First-principles data

We ran PET-OMat-S (machine-learned potential) on orthorhombic VWRhPt (space group Pmmm) (+3% shear deformation between [100] and [001]) and found that its energy relative to the unstrained cell is 6.541 meV/atom and its shear stress is 4.818 GPa. When monoclinic BeCdSe₂ (space group Cm) (-2.25% biaxial strain in (010), no Poisson relaxation) is calculated with mBEEF, the energy relative to the unstrained cell is 12.14 meV/atom and the mean in-plane stress, positive in tension is -3.783 GPa. We ran GGA-PBEsol on rhombohedral LiAuH₂ (space group R3̄m) (+3% [0001] uniaxial strain) and found that its energy relative to the unstrained cell is 2.581 meV/atom and its uniaxial stress, positive in tension is 2.738 GPa. When Ga5AlN6 (space group Cmmm) (-2% biaxial strain in the (001) plane) is calculated with r²SCAN, the energy relative to the unstrained cell is 9.732 meV/atom and the mean in-plane stress, positive in tension is -8.878 GPa. We ran GGA-PBEsol on cubic ZrMnCoGe (space group F4̄3m) (+3% isotropic strain within the (001) plane) and found that its energy relative to the unstrained cell is 25.70 meV/atom and its mean in-plane stress, positive in tension is 9.980 GPa. When stannite Cu₂HgSiTe₄ (-0.8% [100] uniaxial strain) is calculated with GGA-PBEsol, the energy relative to the unstrained cell is 0.223 meV/atom and the uniaxial stress, positive in tension is -0.324 GPa. We ran MACE-MPA-0 (machine-learned potential) on Cs2KRbCa4Sb4 (space group I4mm) (-1.5% uniaxial strain along [100], other dimensions held) and found that its energy relative to the unstrained cell is 1.166 meV/atom and its uniaxial stress, positive in tension is -0.618 GPa. We ran PET-MAD-S 1.6 (machine-learned potential) on orthorhombic GaTaO₄ (gallium tantalate) (space group Cmmm) (+3% axial strain along [100] at fixed cross-section) and found that its energy relative to the unstrained cell is 16.17 meV/atom and its uniaxial stress, positive in tension is 15.48 GPa. We ran r2SCAN+D3(BJ) on monoclinic BiSAt (space group P2₁/m) (+1.5% [100] uniaxial strain) and found that its energy relative to the unstrained cell is 0.225 meV/atom and its uniaxial stress, positive in tension is 0.131 GPa. When monoclinic ordered Hg₀.₂₅Zn₀.₇₅S₀.₅Se₀.₅ (space group Pm) (+1% [100] uniaxial strain) is calculated with SOGGA, the energy relative to the unstrained cell is 0.638 meV/atom and the uniaxial stress, positive in tension is 0.995 GPa. When tetragonal HfZr₂Cu (space group P4/mmm) (+0.8% isotropic strain within the (001) plane) is calculated with PET-OMat-S (machine-learned potential), the energy relative to the unstrained cell is 1.143 meV/atom and the mean in-plane stress, positive in tension is 1.144 GPa. When trigonal GeZr₂S₃Se₃ (space group P3m1) (+1.5% isotropic strain within the (101̄0) plane) is calculated with LDA, the energy relative to the unstrained cell is 2.537 meV/atom and the mean in-plane stress, positive in tension is 1.198 GPa. When B1 magnesium selenide (-2.25% axial strain along [111] at fixed cross-section) is calculated with PET-MAD-S 1.6 (machine-learned potential), the energy relative to the unstrained cell is 4.425 meV/atom and the uniaxial stress, positive in tension is -3.083 GPa. We ran N12 on hexagonal KInO₂ (space group P6₃/mmc) (+2% biaxial strain in (112̄0), no Poisson relaxation) and found that its energy relative to the unstrained cell is 6.899 meV/atom and its mean in-plane stress, positive in tension is 3.954 GPa. When tetragonal Ba₄Ge₃O₁₀ (space group I4/mmm) (-1.5% [110] uniaxial strain) is calculated with PET-MAD-S 1.6+D3(BJ) (machine-learned potential), the energy relative to the unstrained cell is 2.600 meV/atom and the uniaxial stress, positive in tension is -4.277 GPa. We ran rVV10 on BiSbAlS4Br (space group Cm) (-2.4% biaxial strain in the (001) plane, other dimensions held) and found that its energy relative to the unstrained cell is 10.33 meV/atom and its mean in-plane stress, positive in tension is -3.030 GPa. We ran BLYP on BaYF5 (space group P4/mmm) (-2.25% biaxial strain in the (001) plane, other dimensions held) and found that its energy relative to the unstrained cell is 11.01 meV/atom and its mean in-plane stress, positive in tension is -5.472 GPa. We ran MACE-MPA-0 (machine-learned potential) on rhombohedral Ga₄BAs₅ (space group R3m) (+1% [112̄0] uniaxial strain) and found that its energy relative to the unstrained cell is 0.629 meV/atom and its uniaxial stress, positive in tension is 0.925 GPa. We ran LDA on tetragonal ordered Sn₀.₅Ge₃.₅C (space group I4̄m2) (+2% biaxial strain in (100), no Poisson relaxation) and found that its energy relative to the unstrained cell is 9.469 meV/atom and its mean in-plane stress, positive in tension is 4.028 GPa. We ran GGA-PBEsol on β-NaFeO2-type zinc germanium nitride (+2% [100] uniaxial strain) and found that its energy relative to the unstrained cell is 3.683 meV/atom and its uniaxial stress, positive in tension is 5.249 GPa. We ran GGA-PBEsol on Bi4O7 (space group P-1) (+1% biaxial strain in the (001) plane) and found that its energy relative to the unstrained cell is 1.351 meV/atom and its mean in-plane stress, positive in tension is 1.358 GPa. We ran MACE-MPA-0 (machine-learned potential) on VMnIrNi (space group Pmmm) (+2% uniaxial strain along [100]) and found that its energy relative to the unstrained cell is 3.576 meV/atom and its uniaxial stress, positive in tension is 4.617 GPa. When tetragonal ordered YSc₀.₅In₀.₅N₂ (space group P4/mmm) (+3% biaxial strain in (001), no Poisson relaxation) is calculated with vdW-DF3-opt1, the energy relative to the unstrained cell is 27.88 meV/atom and the mean in-plane stress, positive in tension is 10.51 GPa. When NaHS (space group I4/m) (-1.2% biaxial strain in the (001) plane) is calculated with SevenNet-0 (machine-learned potential), the energy relative to the unstrained cell is 0.829 meV/atom and the mean in-plane stress, positive in tension is -0.617 GPa.